formula & symmetry & method & result \\
\hline
La2MnN3 & Immm & r²SCAN & quadrupole coupling size (Mn) 110 MHz; highest NQR line (Mn) 33.1 MHz \\
La2InTe & Pmmm & r2SCAN+rVV10 & electrons per atom (filled shells, La 5d) 2.1; band centre from the Fermi level (filled shells, La 5d) -1.84 eV; electrons per atom (filled shells, La 4f) 0.1; band centre from the Fermi level (filled shells, La 4f) -1.63 eV; electrons per atom (filled shells, In 5s) 1.3; band centre from the Fermi level (filled shells, In 5s) -4.95 eV \\
Ba2CaFeV2F14 & C2/c & r2SCAN+U & distance to the next valence band of its spin 0.00 eV; distance to the valence top of the other spin 1.76 eV \\
CaIn2As & Amm2 & r2SCAN+rVV10 & nearest neighbours (In–As) 2.80 Å; nearest neighbours (Ca–As) 2.99 Å \\
CaSi23 & Pm-3n & r²SCAN & field gradient Vzz (Ca) 0.00 ×10²¹ V/m² \\
BaAcMnO4 & I4mm & r2SCAN+U & sizes of spin moments (with spin-orbit coupling, Mn) 3.53 μB; net spin moment (with spin-orbit coupling) 4.00 μB per formula unit \\
C38H28N2O8 & P-1 & HSE & theoretical least direct gap 3.49 eV; theoretical band gap with spin-orbit coupling 3.49 eV \\
MgNiIrSn & F-43m & r²SCAN & absorption of a small sphere in water (400 to 700 nm) 19 μm²/μm³; absorption of a small sphere in water (700 to 1350 nm) 8.6 μm²/μm³ \\
K2Pu3O6 & C2/m & r²SCAN & formation energy -2.92 eV per atom \\
GdCdTiSbO7 & Imma & r²SCAN & electrons per atom (filled shells, Ti 3d) 1.9; band centre from the valence band top (filled shells, Ti 3d) -3.10 eV; electrons per atom (filled shells, Sb 5s) 0.6; band centre from the valence band top (filled shells, Sb 5s) -7.85 eV; electrons per atom (filled shells, Sb 5p) 1.0; band centre from the valence band top (filled shells, Sb 5p) -4.52 eV \\
Cu3ZnV4O14 & P1 & HSE & theoretical band gap 3.34 eV \\
BaGaSn & P3m1 & r²SCAN & formation energy -0.66 eV per atom \\
CuMg2V2O8 & P2_1/c & r²SCAN & site moments (Cu) 0.66 μB \\
Sr2Ag2Au4Al & I4/mmm & r²SCAN & unscreened plasma energy of free electrons 5.92 eV; least unscreened plasma energy over polarisations 5.45 eV; lowest plasmon 9.93 eV; plasmonic quality −ε1/ε2 at 633 nm 0.62; sunlight absorbed by an opaque piece 28 %; daylight through a 10 nm film 31 % \\
Li3Pt2In3 & R3m & r²SCAN & absorption of a small sphere in water (400 to 700 nm) 33 μm²/μm³; absorption of a small sphere in water (700 to 1350 nm) 2.2 μm²/μm³ \\
LaPd2In5 & Immm & r²SCAN & unscreened plasma energy of free electrons 4.61 eV; least unscreened plasma energy over polarisations 3.97 eV; lowest plasmon 11.87 eV; plasmonic quality −ε1/ε2 at 633 nm 0.26; sunlight absorbed by an opaque piece 36 %; daylight through a 10 nm film 19 % \\
Pd6Au3In & P2_1/m & r²SCAN & volume 16.1 Å³ per atom \\
Ag3Au2Ge & Imma & r²SCAN & states at Fermi level with spin-orbit coupling 0.29 per eV per atom \\
Pt2Mo-type VNi2 & Immm & r²SCAN & absorption of a small sphere in water (400 to 700 nm) 8.0 μm²/μm³; absorption of a small sphere in water (700 to 1350 nm) 3.5 μm²/μm³ \\
ScTiN2 & R-3m & r²SCAN & mean Bader basin volume (Sc) 8.5 Å³; mean Bader basin volume (Ti) 7.8 Å³; mean Bader basin volume (N) 12.4 Å³ \\
Tl5CrBr8 & Cmmm & r2SCAN+U+rVV10 shifted to the HSE06 gap & theoretical onset above band gap 0.51 eV; onset of direct absorption at 10 per μm 3.69 eV; direct absorption at 589 nm 0.00 per μm; efficiency of an ideal solar cell 0.5 μm thick by direct absorption 8.3 % \\
C14H4N2O8Pb2 & C2/c & r2SCAN+rVV10 shifted to the HSE06 gap & onset of direct absorption at 1 per μm 3.47 eV; theoretical onset above band gap 0.25 eV; onset of direct absorption at 10 per μm 4.23 eV; direct absorption at 589 nm 0.00 per μm; efficiency of an ideal solar cell 0.5 μm thick by direct absorption 1.3 % \\
NbVNi & Amm2 & r²SCAN & states at the Fermi level per eV per atom of its element (Nb 4d) 0.94; states at the Fermi level per eV per atom of its element (V 3d) 0.89; states at the Fermi level per eV per atom of its element (Ni 3d) 0.64 \\
RbAgPdF5 & Imma & r²SCAN & mean Bader basin volume (Rb) 26.1 Å³; mean Bader basin volume (Ag) 15.8 Å³; mean Bader basin volume (Pd) 16.6 Å³; mean Bader basin volume (F) 14.7 Å³ \\
Rb2K5O2Br3 & I4/mmm & r2SCAN+rVV10 & electrons per atom (filled shells, Br 4p) 5.7; band centre from the valence band top (filled shells, Br 4p) -4.05 eV \\
CeCm4N5 & R-3m & r²SCAN & states at the Fermi level per eV per atom of its element (Ce 5d) 0.17; states at the Fermi level per eV per atom of its element (Ce 4f) 1.17; states at the Fermi level per eV per atom of its element (Cm 6d) 0.10; states at the Fermi level per eV per atom of its element (Cm 5f) 0.025; states at the Fermi level per eV per atom of its element (N 2p) 0.031 \\
Sr2CaMoO6 & Fm-3m & r²SCAN & bulk over shear modulus 2.55; longitudinal sound speed 6.33 km/s; transverse sound speed 3.21 km/s; mean sound speed 3.60 km/s; Debye temperature 445 K; minimum lattice thermal conductivity 1.2 W/(m K) \\
NbRu6Ga5 & Cmmm & r²SCAN & volume 13.8 Å³ per atom \\
Ba3RuO7 & P4/mbm & r²SCAN & mean Bader charge (Ba) 1.61 e; mean Bader charge (Ru) 2.47 e; mean Bader charge (O) -1.04 e \\
RbGdF4 & P4/mmm & r²SCAN & mean spins with what they induce (Gd) 7 μB \\
BaPtH4 & Immm & r2SCAN shifted to the HSE06 gap & refractive index at 589 nm (along a) 2.32; refractive index at 589 nm (along b) 2.27; refractive index at 589 nm (along c) 2.17 \\
Ga7Se10 & R32 & r²SCAN & r2SCAN gap without the coupling 2.04 eV \\